Relaxed structures from a DFT study of the step O-AlMe(OiPr)* + H2O → O-Al(OH)(OiPr)* + CH4 (earlier: AlMe2(OiPr) monomer binds at O-H and loses Me as CH4) on amorphous InGaZnO4 with 6.9 OH per nm²

They can include metastable forms, forms that only their symmetry keeps from distorting, and reference structures, such as a clean host or a free molecule. Many lattices were held, and may come from another functional. Learned potentials proposed many of the starting structures, and made any amorphous part.

A slab (1 Al, 4 C, 12 Ga, 23 H, 12 In, 56 O and 12 Zn atoms), relaxed in r2SCAN+rVV10 with the first 49 atoms held:
120
Lattice="10.829 0 0 0.3179 10.7511 0 0 0 25" pbc="T T F"
H 6.159 1.301 4.788
H 9.985 6.903 4.75
O 6.706 1.677 5.482
H 1.832 8.44 5.487
O 10.09 6.826 5.7
O 8.868 9.608 5.8
H 6.772 5.285 5.884
O 2.513 8.651 6.131
H 3.297 10.146 6.311
O 6.423 4.947 6.713
Zn 3.717 7.121 6.652
Zn 6.086 3.032 6.78
O 2.601 5.678 6.766
Zn 0.766 6.134 6.838
Ga 9.493 8.29 6.821
In 7.698 0.346 6.874
O 3.888 10.652 6.912
O 5.386 7.717 7.192
O 0.259 7.92 7.801
O 4.489 2.702 7.864
Ga 4.83 9.322 7.923
O 7.258 2.042 8.019
O 1.716 3.176 7.993
Zn 1.709 9.127 7.986
H 9.552 5.044 8.146
O 6.345 10.305 8.126
In 2.622 1.39 8.152
O 10.501 5.272 8.197
O 8.415 7.617 8.2
In 3.377 4.463 8.328
In 6.727 6.307 8.395
O 9.246 10.39 8.537
O 0.994 0.127 8.631
O 3.435 8.628 8.993
O 4.987 5.459 9.332
Ga 10.218 0.599 9.431
In 5.629 1.426 9.35
O 8.09 4.944 9.369
O 9.913 2.411 9.484
Zn 8.079 2.971 9.499
In 7.68 9.351 9.533
In 0.573 3.853 9.64
In 10.23 7.105 9.588
O 3.678 0.929 9.87
O 2.184 5.177 9.933
Zn 4.381 7.154 10.131
O 6.286 7.765 10.135
O 6.467 2.804 10.714
Zn 2.419 8.978 10.718
O 0.55 8.525 10.632
O 6.555 0.053 10.74
O 1.536 2.335 10.862
Zn 5.658 4.551 11.042
O 10.396 5.537 10.956
Ga 8.672 4.985 11.191
O 9.954 0.336 11.286
O 8.749 8.309 11.254
Ga 2.886 1.2 11.642
O 3.332 7.343 11.664
Ga 7.076 7.539 11.811
O 8.906 3.293 11.931
Ga 10.282 9.331 11.883
In 2.334 5.444 12.008
O 7.158 5.709 11.962
O 3.027 10.121 12.086
In 10.754 2.166 12.199
In 6.524 1.235 12.374
O 4.289 4.644 12.449
O 4.438 1.675 12.659
Zn 4.086 8.652 12.943
O 6.007 8.335 13.057
O 0.976 4.082 13.193
O 1.609 1.367 13.272
O 1.183 6.68 13.353
Ga 4.724 3.265 13.571
Ga 8.396 3.407 13.732
O 10.719 9.579 13.665
O 6.609 2.898 13.773
O 7.74 10.697 13.804
H 1.688 7.325 13.89
Zn 1.841 10.327 14.015
O 9.062 5.11 14.117
O 9.706 2.145 14.205
Ga 10.984 5.392 14.303
H 5.878 5.973 14.273
Zn 9.196 0.325 14.501
O 2.861 8.712 14.492
Ga 6.889 9.194 14.462
In 1.352 2.646 14.915
O 8.189 7.944 14.929
O 3.546 3.246 15.048
O 6.231 5.607 15.097
Ga 7.97 6.149 15.246
Zn 10.122 8.446 15.196
H 3.394 8.825 15.293
H 3.706 3.991 15.64
O 10.678 6.734 15.715
O 5.555 9.521 15.659
O 1.339 0.735 15.813
H 5.446 10.464 15.822
O 0.496 4.274 15.904
O 9.92 10.153 16.199
H 6.868 3.506 16.324
H 0.581 0.482 16.36
H 8.448 2.824 16.796
O 8.696 5.463 16.907
H 9.226 10.127 16.864
Al 10.554 5.492 16.956
C 7.55 3.335 17.163
H 6.052 5.667 17.483
C 7.918 4.648 17.829
H 7.049 2.673 17.875
C 6.72 5.434 18.316
H 8.59 4.453 18.674
C 0.339 5.637 18.796
H 1.377 5.982 18.83
H 7.039 6.367 18.786
H 6.164 4.851 19.055
H 0.311 4.681 19.329
H 10.574 6.348 19.379

A slab (1 Al, 4 C, 12 Ga, 23 H, 12 In, 56 O and 12 Zn atoms), relaxed in rev-vdW-DF2 with the first 49 atoms held:
120
Lattice="10.829 0 0 0.3179 10.7511 0 0 0 25" pbc="T T F"
H 6.159 1.301 4.788
H 9.985 6.903 4.75
O 6.706 1.677 5.482
H 1.832 8.44 5.487
O 10.09 6.826 5.7
O 8.868 9.608 5.8
H 6.772 5.285 5.884
O 2.513 8.651 6.131
H 3.297 10.146 6.311
O 6.423 4.947 6.713
Zn 3.717 7.121 6.652
Zn 6.086 3.032 6.78
O 2.601 5.678 6.766
Zn 0.766 6.134 6.838
Ga 9.493 8.29 6.821
In 7.698 0.346 6.874
O 3.888 10.652 6.912
O 5.386 7.717 7.192
O 0.259 7.92 7.801
O 4.489 2.702 7.864
Ga 4.83 9.322 7.923
O 7.258 2.042 8.019
O 1.716 3.176 7.993
Zn 1.709 9.127 7.986
H 9.552 5.044 8.146
O 6.345 10.305 8.126
In 2.622 1.39 8.152
O 10.501 5.272 8.197
O 8.415 7.617 8.2
In 3.377 4.463 8.328
In 6.727 6.307 8.395
O 9.246 10.39 8.537
O 0.994 0.127 8.631
O 3.435 8.628 8.993
O 4.987 5.459 9.332
Ga 10.218 0.599 9.431
In 5.629 1.426 9.35
O 8.09 4.944 9.369
O 9.913 2.411 9.484
Zn 8.079 2.971 9.499
In 7.68 9.351 9.533
In 0.573 3.853 9.64
In 10.23 7.105 9.588
O 3.678 0.929 9.87
O 2.184 5.177 9.933
Zn 4.381 7.154 10.131
O 6.286 7.765 10.135
O 6.467 2.804 10.714
Zn 2.419 8.978 10.718
O 0.541 8.528 10.659
O 6.526 0.036 10.765
O 1.541 2.346 10.912
O 10.409 5.535 10.978
Zn 5.638 4.551 11.075
Ga 8.671 4.986 11.208
O 9.942 0.343 11.309
O 8.743 8.309 11.283
Ga 2.9 1.197 11.669
O 3.327 7.331 11.675
Ga 7.066 7.543 11.839
Ga 10.281 9.334 11.937
O 8.903 3.296 11.985
In 2.308 5.433 12.042
O 7.15 5.701 11.993
O 3.02 10.115 12.107
In 10.759 2.166 12.26
In 6.539 1.238 12.4
O 4.281 4.646 12.5
O 4.445 1.665 12.709
Zn 4.075 8.636 12.971
O 5.999 8.301 13.131
O 0.97 4.09 13.271
O 1.61 1.36 13.353
O 1.179 6.704 13.418
Ga 4.718 3.261 13.637
O 10.695 9.587 13.741
O 6.611 2.887 13.838
Ga 8.396 3.435 13.799
O 7.719 10.688 13.866
H 1.718 7.331 13.967
Zn 1.831 10.326 14.114
O 9.047 5.143 14.216
O 9.707 2.162 14.288
Ga 0.163 5.414 14.4
H 5.818 6.027 14.419
O 2.866 8.698 14.55
Zn 9.159 0.348 14.587
Ga 6.858 9.192 14.551
In 1.352 2.639 15.015
O 3.57 3.229 15.149
O 8.162 7.959 15.086
O 6.184 5.601 15.22
Zn 10.108 8.465 15.311
H 3.434 8.82 15.34
Ga 7.933 6.15 15.376
H 3.741 3.991 15.735
O 10.697 6.755 15.837
O 5.507 9.521 15.75
O 1.369 0.723 15.939
H 5.384 10.477 15.888
O 0.511 4.285 16.007
O 9.934 10.197 16.304
H 0.568 0.472 16.449
H 6.867 3.442 16.462
H 8.467 2.781 16.946
O 8.686 5.446 17.036
H 9.235 10.17 16.98
Al 10.562 5.498 17.083
C 7.558 3.291 17.309
H 6.016 5.616 17.628
H 7.06 2.627 18.036
C 7.912 4.62 17.965
C 6.704 5.395 18.46
H 8.594 4.434 18.816
C 0.347 5.621 18.935
H 7.015 6.344 18.924
H 1.4 5.95 18.973
H 6.159 4.804 19.214
H 0.299 4.651 19.459
H 10.587 6.344 19.525

A slab (1 Al, 4 C, 12 Ga, 23 H, 12 In, 56 O and 12 Zn atoms), relaxed in PBEsol with the first 49 atoms held:
120
Lattice="10.829 0 0 0.3179 10.7511 0 0 0 25" pbc="T T F"
H 6.159 1.301 4.788
H 9.985 6.903 4.75
O 6.706 1.677 5.482
H 1.832 8.44 5.487
O 10.09 6.826 5.7
O 8.868 9.608 5.8
H 6.772 5.285 5.884
O 2.513 8.651 6.131
H 3.297 10.146 6.311
O 6.423 4.947 6.713
Zn 3.717 7.121 6.652
Zn 6.086 3.032 6.78
O 2.601 5.678 6.766
Zn 0.766 6.134 6.838
Ga 9.493 8.29 6.821
In 7.698 0.346 6.874
O 3.888 10.652 6.912
O 5.386 7.717 7.192
O 0.259 7.92 7.801
O 4.489 2.702 7.864
Ga 4.83 9.322 7.923
O 7.258 2.042 8.019
O 1.716 3.176 7.993
Zn 1.709 9.127 7.986
H 9.552 5.044 8.146
O 6.345 10.305 8.126
In 2.622 1.39 8.152
O 10.501 5.272 8.197
O 8.415 7.617 8.2
In 3.377 4.463 8.328
In 6.727 6.307 8.395
O 9.246 10.39 8.537
O 0.994 0.127 8.631
O 3.435 8.628 8.993
O 4.987 5.459 9.332
Ga 10.218 0.599 9.431
In 5.629 1.426 9.35
O 8.09 4.944 9.369
O 9.913 2.411 9.484
Zn 8.079 2.971 9.499
In 7.68 9.351 9.533
In 0.573 3.853 9.64
In 10.23 7.105 9.588
O 3.678 0.929 9.87
O 2.184 5.177 9.933
Zn 4.381 7.154 10.131
O 6.286 7.765 10.135
O 6.467 2.804 10.714
Zn 2.419 8.978 10.718
O 0.551 8.52 10.643
O 6.545 0.05 10.745
O 1.531 2.327 10.873
O 10.404 5.539 10.958
Zn 5.669 4.558 11.05
Ga 8.679 4.984 11.186
O 9.947 0.337 11.288
O 8.747 8.309 11.254
Ga 2.888 1.191 11.643
O 3.329 7.334 11.658
Ga 7.076 7.533 11.812
O 8.908 3.301 11.947
Ga 10.283 9.335 11.888
In 2.347 5.423 12.021
O 7.168 5.703 11.971
O 3.035 10.112 12.085
In 10.753 2.165 12.214
In 6.525 1.227 12.382
O 4.308 4.643 12.463
O 4.44 1.661 12.666
Zn 4.086 8.638 12.934
O 6.004 8.295 13.081
O 0.971 4.067 13.211
O 1.605 1.346 13.286
O 1.27 6.643 13.433
Ga 4.723 3.248 13.575
Ga 8.393 3.419 13.748
O 10.702 9.568 13.68
O 6.61 2.88 13.791
O 7.704 10.678 13.844
H 1.789 7.31 13.962
Zn 1.829 10.32 14.054
O 9.69 2.134 14.216
O 9.074 5.104 14.178
Ga 0.183 5.384 14.346
H 5.903 5.973 14.37
Zn 9.166 0.318 14.495
O 2.869 8.704 14.49
Ga 6.867 9.163 14.496
In 1.359 2.628 14.933
O 8.18 7.947 15.016
O 3.559 3.213 15.062
O 6.267 5.583 15.191
Zn 10.11 8.453 15.23
Ga 8.001 6.141 15.33
H 3.461 8.838 15.264
H 3.707 3.981 15.644
O 5.492 9.46 15.66
O 1.332 0.718 15.843
O 10.666 6.738 15.754
H 5.392 10.411 15.842
O 0.549 4.278 15.939
O 9.984 10.185 16.201
H 0.496 0.451 16.293
H 6.888 3.495 16.44
H 8.468 2.801 16.948
H 9.316 10.182 16.907
O 8.723 5.457 16.995
Al 10.589 5.487 17.009
C 7.569 3.338 17.298
H 6.078 5.684 17.552
C 7.944 4.664 17.929
H 7.048 2.695 18.028
C 6.747 5.459 18.402
H 8.624 4.484 18.786
C 0.392 5.613 18.85
H 1.448 5.932 18.881
H 7.062 6.406 18.868
H 6.176 4.881 19.149
H 0.34 4.643 19.376
H 10.641 6.341 19.442

A slab (1 Al, 3 C, 12 Ga, 21 H, 12 In, 57 O and 12 Zn atoms), relaxed in r2SCAN+rVV10 with the first 49 atoms held:
118
Lattice="10.829 0 0 0.3179 10.7511 0 0 0 24" pbc="T T F"
H 6.159 1.301 4.788
H 9.985 6.903 4.75
O 6.706 1.677 5.482
H 1.832 8.44 5.487
O 10.09 6.826 5.7
O 8.868 9.608 5.8
H 6.772 5.285 5.884
O 2.513 8.651 6.131
H 3.297 10.146 6.311
O 6.423 4.947 6.713
Zn 3.717 7.121 6.652
Zn 6.086 3.032 6.78
O 2.601 5.678 6.766
Zn 0.766 6.134 6.838
Ga 9.493 8.29 6.821
In 7.698 0.346 6.874
O 3.888 10.652 6.912
O 5.386 7.717 7.192
O 0.259 7.92 7.801
O 4.489 2.702 7.864
Ga 4.83 9.322 7.923
O 7.258 2.042 8.019
O 1.716 3.176 7.993
Zn 1.709 9.127 7.986
H 9.552 5.044 8.146
O 6.345 10.305 8.126
In 2.622 1.39 8.152
O 10.501 5.272 8.197
O 8.415 7.617 8.2
In 3.377 4.463 8.328
In 6.727 6.307 8.395
O 9.246 10.39 8.537
O 0.994 0.127 8.631
O 3.435 8.628 8.993
In 5.629 1.426 9.35
O 4.987 5.459 9.332
Ga 10.218 0.599 9.431
O 8.09 4.944 9.369
O 9.913 2.411 9.484
Zn 8.079 2.971 9.499
In 7.68 9.351 9.533
In 0.573 3.853 9.64
In 10.23 7.105 9.588
O 3.678 0.929 9.87
O 2.184 5.177 9.933
Zn 4.381 7.154 10.131
O 6.286 7.765 10.135
O 6.467 2.804 10.714
Zn 2.419 8.978 10.718
O 0.549 8.526 10.633
O 6.555 0.053 10.739
O 1.537 2.335 10.861
Zn 5.66 4.552 11.038
O 10.397 5.537 10.955
Ga 8.673 4.986 11.191
O 9.953 0.335 11.287
O 8.748 8.308 11.255
Ga 2.886 1.2 11.642
O 3.334 7.344 11.665
Ga 7.075 7.54 11.813
O 8.907 3.293 11.931
Ga 10.28 9.33 11.886
In 2.337 5.445 12.007
O 7.158 5.709 11.962
O 3.027 10.12 12.087
In 10.755 2.166 12.196
In 6.521 1.235 12.373
O 4.293 4.648 12.447
O 4.438 1.68 12.659
Zn 4.085 8.651 12.953
O 6.005 8.337 13.058
O 0.977 4.085 13.192
O 1.608 1.367 13.272
O 1.182 6.686 13.348
Ga 4.728 3.269 13.572
Ga 8.398 3.406 13.732
O 10.715 9.576 13.67
O 6.611 2.896 13.774
O 7.742 10.697 13.801
H 1.683 7.332 13.887
Zn 1.838 10.329 14.022
O 9.059 5.112 14.117
O 9.711 2.15 14.205
H 5.86 5.968 14.248
Ga 10.985 5.399 14.297
Zn 9.199 0.33 14.495
O 2.854 8.711 14.496
Ga 6.889 9.198 14.462
In 1.352 2.649 14.911
O 8.178 7.937 14.927
O 3.545 3.252 15.046
O 6.208 5.6 15.074
Ga 7.944 6.143 15.236
Zn 10.104 8.448 15.211
H 3.385 8.822 15.298
H 3.705 4.002 15.633
O 5.547 9.524 15.649
O 10.676 6.734 15.716
O 1.34 0.741 15.814
H 5.447 10.464 15.828
O 0.5 4.28 15.903
O 9.915 10.159 16.196
H 0.583 0.488 16.362
H 6.824 3.517 16.356
H 8.391 2.82 16.848
O 8.674 5.457 16.891
Al 10.51 5.477 16.929
H 9.235 10.145 16.876
C 7.501 3.353 17.201
H 6.037 5.715 17.472
C 7.889 4.673 17.841
H 6.989 2.714 17.926
C 6.706 5.491 18.309
O 10.88 5.558 18.591
H 8.568 4.497 18.683
H 7.042 6.429 18.756
H 0.917 5.376 18.949
H 6.143 4.935 19.063

A slab (1 Al, 3 C, 12 Ga, 21 H, 12 In, 57 O and 12 Zn atoms), relaxed in rev-vdW-DF2 with the first 49 atoms held:
118
Lattice="10.829 0 0 0.3179 10.7511 0 0 0 24" pbc="T T F"
H 6.159 1.301 4.788
H 9.985 6.903 4.75
O 6.706 1.677 5.482
H 1.832 8.44 5.487
O 10.09 6.826 5.7
O 8.868 9.608 5.8
H 6.772 5.285 5.884
O 2.513 8.651 6.131
H 3.297 10.146 6.311
O 6.423 4.947 6.713
Zn 3.717 7.121 6.652
Zn 6.086 3.032 6.78
O 2.601 5.678 6.766
Zn 0.766 6.134 6.838
Ga 9.493 8.29 6.821
In 7.698 0.346 6.874
O 3.888 10.652 6.912
O 5.386 7.717 7.192
O 0.259 7.92 7.801
O 4.489 2.702 7.864
Ga 4.83 9.322 7.923
O 7.258 2.042 8.019
O 1.716 3.176 7.993
Zn 1.709 9.127 7.986
H 9.552 5.044 8.146
O 6.345 10.305 8.126
In 2.622 1.39 8.152
O 10.501 5.272 8.197
O 8.415 7.617 8.2
In 3.377 4.463 8.328
In 6.727 6.307 8.395
O 9.246 10.39 8.537
O 0.994 0.127 8.631
O 3.435 8.628 8.993
In 5.629 1.426 9.35
O 4.987 5.459 9.332
Ga 10.218 0.599 9.431
O 8.09 4.944 9.369
O 9.913 2.411 9.484
Zn 8.079 2.971 9.499
In 7.68 9.351 9.533
In 0.573 3.853 9.64
In 10.23 7.105 9.588
O 3.678 0.929 9.87
O 2.184 5.177 9.933
Zn 4.381 7.154 10.131
O 6.286 7.765 10.135
O 6.467 2.804 10.714
Zn 2.419 8.978 10.718
O 0.541 8.528 10.66
O 6.526 0.036 10.765
O 1.542 2.347 10.913
O 10.409 5.535 10.979
Zn 5.639 4.551 11.075
Ga 8.672 4.985 11.208
O 9.942 0.342 11.309
O 8.743 8.309 11.282
Ga 2.9 1.197 11.669
O 3.327 7.331 11.674
Ga 7.066 7.544 11.839
Ga 10.281 9.333 11.94
O 8.904 3.295 11.986
In 2.309 5.434 12.041
O 7.15 5.701 11.994
O 3.021 10.115 12.105
In 10.759 2.164 12.26
In 6.539 1.238 12.4
O 4.282 4.647 12.501
O 4.445 1.668 12.71
Zn 4.073 8.639 12.972
O 5.997 8.303 13.127
O 0.97 4.09 13.273
O 1.609 1.358 13.353
O 1.18 6.706 13.415
Ga 4.72 3.264 13.639
O 10.691 9.584 13.745
O 6.612 2.888 13.839
Ga 8.397 3.432 13.8
O 7.717 10.69 13.87
H 1.718 7.334 13.965
Zn 1.826 10.325 14.119
O 9.046 5.142 14.216
O 9.708 2.161 14.29
Ga 0.163 5.417 14.395
H 5.804 6.023 14.393
O 2.863 8.696 14.549
Ga 6.854 9.193 14.549
Zn 9.157 0.347 14.592
In 1.353 2.639 15.015
O 3.57 3.233 15.149
O 8.157 7.954 15.075
O 6.165 5.6 15.198
Zn 10.101 8.461 15.319
H 3.433 8.82 15.338
Ga 7.912 6.147 15.362
H 3.739 3.998 15.731
O 5.495 9.513 15.74
O 10.696 6.75 15.838
O 1.368 0.723 15.939
H 5.384 10.467 15.903
O 0.512 4.285 16.007
O 9.936 10.194 16.304
H 0.569 0.473 16.451
H 6.82 3.458 16.508
H 8.407 2.781 17.014
O 8.663 5.443 17.02
H 9.253 10.173 16.996
Al 10.515 5.478 17.054
C 7.507 3.318 17.361
H 6 5.671 17.623
C 7.884 4.655 17.984
H 6.998 2.681 18.105
C 6.692 5.467 18.457
O 10.884 5.546 18.731
H 8.575 4.492 18.831
H 7.023 6.423 18.89
H 0.936 5.361 19.081
H 6.144 4.91 19.235

A slab (1 Al, 3 C, 12 Ga, 21 H, 12 In, 57 O and 12 Zn atoms), relaxed in PBEsol with the first 49 atoms held:
118
Lattice="10.829 0 0 0.3179 10.7511 0 0 0 24" pbc="T T F"
H 6.159 1.301 4.788
H 9.985 6.903 4.75
O 6.706 1.677 5.482
H 1.832 8.44 5.487
O 10.09 6.826 5.7
O 8.868 9.608 5.8
H 6.772 5.285 5.884
O 2.513 8.651 6.131
H 3.297 10.146 6.311
O 6.423 4.947 6.713
Zn 3.717 7.121 6.652
Zn 6.086 3.032 6.78
O 2.601 5.678 6.766
Zn 0.766 6.134 6.838
Ga 9.493 8.29 6.821
In 7.698 0.346 6.874
O 3.888 10.652 6.912
O 5.386 7.717 7.192
O 0.259 7.92 7.801
O 4.489 2.702 7.864
Ga 4.83 9.322 7.923
O 7.258 2.042 8.019
O 1.716 3.176 7.993
Zn 1.709 9.127 7.986
H 9.552 5.044 8.146
O 6.345 10.305 8.126
In 2.622 1.39 8.152
O 10.501 5.272 8.197
O 8.415 7.617 8.2
In 3.377 4.463 8.328
In 6.727 6.307 8.395
O 9.246 10.39 8.537
O 0.994 0.127 8.631
O 3.435 8.628 8.993
In 5.629 1.426 9.35
O 4.987 5.459 9.332
Ga 10.218 0.599 9.431
O 8.09 4.944 9.369
O 9.913 2.411 9.484
Zn 8.079 2.971 9.499
In 7.68 9.351 9.533
In 0.573 3.853 9.64
In 10.23 7.105 9.588
O 3.678 0.929 9.87
O 2.184 5.177 9.933
Zn 4.381 7.154 10.131
O 6.286 7.765 10.135
O 6.467 2.804 10.714
Zn 2.419 8.978 10.718
O 0.551 8.52 10.644
O 6.543 0.049 10.745
O 1.532 2.327 10.872
O 10.404 5.539 10.959
Zn 5.67 4.557 11.05
Ga 8.679 4.984 11.187
O 9.947 0.336 11.288
O 8.748 8.309 11.254
Ga 2.886 1.191 11.644
O 3.33 7.335 11.657
Ga 7.076 7.534 11.813
O 8.907 3.3 11.946
Ga 10.283 9.334 11.89
In 2.349 5.423 12.018
O 7.168 5.703 11.972
O 3.036 10.112 12.083
In 10.752 2.164 12.212
In 6.516 1.223 12.385
O 4.31 4.646 12.464
O 4.436 1.664 12.67
Zn 4.084 8.64 12.936
O 6.001 8.298 13.076
O 0.97 4.067 13.209
O 1.603 1.344 13.284
O 1.268 6.645 13.425
Ga 4.725 3.252 13.578
Ga 8.392 3.415 13.747
O 10.698 9.568 13.682
O 6.609 2.878 13.793
O 7.701 10.68 13.849
H 1.787 7.31 13.958
Zn 1.827 10.32 14.057
O 9.69 2.134 14.217
O 9.072 5.102 14.177
Ga 0.182 5.388 14.337
H 5.89 5.966 14.339
Zn 9.164 0.319 14.498
O 2.863 8.701 14.489
Ga 6.862 9.164 14.494
In 1.356 2.628 14.931
O 8.175 7.944 15.004
O 3.554 3.222 15.062
O 6.247 5.582 15.166
Zn 10.105 8.452 15.235
Ga 7.978 6.14 15.314
H 3.456 8.835 15.261
H 3.697 3.998 15.635
O 5.479 9.455 15.649
O 10.666 6.736 15.749
O 1.334 0.719 15.842
O 0.55 4.282 15.937
H 5.394 10.4 15.859
O 9.986 10.184 16.2
H 0.499 0.451 16.294
H 6.834 3.521 16.522
H 9.333 10.185 16.92
O 8.701 5.462 16.978
Al 10.541 5.472 16.976
H 8.399 2.813 17.058
C 7.512 3.385 17.385
H 6.068 5.768 17.554
C 7.919 4.726 17.962
H 6.981 2.784 18.144
C 6.744 5.568 18.406
O 10.943 5.55 18.64
H 8.613 4.579 18.812
H 7.086 6.528 18.825
H 0.989 5.306 18.967
H 6.172 5.038 19.186
